Computed values

Formula & Case & Functional & Remark & E$_{des}$ of the etch product [eV] \\
\hline
NiCl2(10-14) with one added NiCl2 unit & reaction Ni(py)* + 2 Cl* → NiCl2(py)(g) (py = pyridine) at the added Ni atom (originally bonded to 4 Cl), 1.44 nm² cell & ωB97M-V//r2SCAN+rVV10 & not checked against measurements & 2.11 \\
a-AlOF & reaction Al(CH3)3* → Al vacancy + Al(CH3)3(g) at a top Al atom (originally bonded to 4 F and 2 O), rebuilt surface, 1.39 nm² simulation cell & rev-vdW-DF2//r2SCAN+rVV10 & not checked against measurements; a state may be metastable; one site of one small amorphous model & 2.03 \\
MgCl$_{2}$(10$\bar{1}$4) & reaction Mg(CH3)* + Cl* → Mg vacancy + MgCl(CH3)(g) at a top Mg atom (originally bonded to 5 Cl), A = 1.56 nm² per surface cell & rev-vdW-DF2//r2SCAN+rVV10 & not checked against measurements & 2.45 \\
bare amorphous Al2O3 & reaction AlCl3(NH3)2* + 3 H* (on O) → Al vacancy holding 3 H + AlCl3(NH3)2(g) at a top Al atom (originally bonded to 3 O), 1.11 nm² cell & HSE06-D3(BJ)//r2SCAN+rVV10 & not checked against measurements; one patch of a glass that a learned potential made & 2.58 \\
LaF$_{3}$(0001) & reaction LaH* + 2 F* → La vacancy + LaHF2(g) at a top La atom (originally bonded to 9 F), A = 1.33 nm² per surface cell & ωB97M-V//r2SCAN+rVV10 & not checked against measurements & 6.65 \\
fivefold site of ScF$_{3}$(100) & reaction Sc(NMe2)* + 2 F* → Sc vacancy + ScF2(NMe2)(g) at a top Sc atom (originally bonded to 5 F), A = 1.62 nm² per surface cell & ωB97M-V//r2SCAN+rVV10 & not checked against measurements; a state may be metastable; the vacancy's form may be peculiar to r2SCAN+rVV10 & 5.65 \\
Co(0001) with an adatom & reaction Co(CO)* → Co(CO)(g) at the added Co atom (originally bonded to 3 Co), 1.31 nm² cell & r2SCAN+rVV10 & not checked against measurements; a state may be metastable & 3.84 \\
fluorinated hexagonal wurtzite (P6_3mc) ZnO(10$\bar{1}$0) with 11.9 F/nm² & reaction ZnCl* + F* → Zn vacancy + ZnFCl(g) at a top Zn atom (originally bonded to 4 F and 1 O), A = 1.34 nm² per surface cell & RPBE//r2SCAN+rVV10 & not checked against measurements; the surface is metastable, as it has a lower form & 1.15 \\
Ru(0001) slab with an adatom & reaction RuCl2(CO)3* → RuCl2(CO)3(g) at the added Ru atom (originally bonded to 3 Ru), A = 1.57 nm² per surface cell & r2SCAN+rVV10 & not checked against measurements; a ligand lies nearer to the terrace than to the adatom; a state may be metastable; its electronic state is in doubt & 4.85 \\
YF$_{3}$(010) & reaction Y* + 3 F* → Y vacancy + YF3(g) at a top Y atom (originally bonded to 8 F), A = 1.66 nm² per surface cell & RPBE//r2SCAN+rVV10 & not checked against measurements & 3.51 \\
chlorinated m-HfO$_{2}$($\bar{1}$11), Cl areal density 9.2 × 10¹⁴ cm⁻² & reaction Hf(PEt3)2* + 4 Cl* → Hf vacancy + HfCl4(PEt3)2(g) at a top Hf atom (originally bonded to 4 O and 3 Cl), A = 1.31 nm² per surface cell & ωB97M-V//r2SCAN+rVV10 & not checked against measurements; crowded by its periodic images; includes the strain of a crowded layer; may include a rearrangement of the surface & 2.37 \\
fluorinated monoclinic ZrO2(-111), with 18.0 F per nm² & reaction Zr(HCOO)2* + 2 F* → Zr vacancy + ZrF2(HCOO)2(g) at a top Zr atom (originally bonded to already come out onto the surface, 6.4 Å from its site, and has 6 F), in a rebuilt form of the surface, 1.33 nm² cell & HSE06-D3(BJ)//r2SCAN+rVV10 & not checked against measurements; includes a rearrangement of the surface; the surface has many rebuilt forms, and lower ones may exist; the surface is metastable, as it has a lower form & 3.58 \\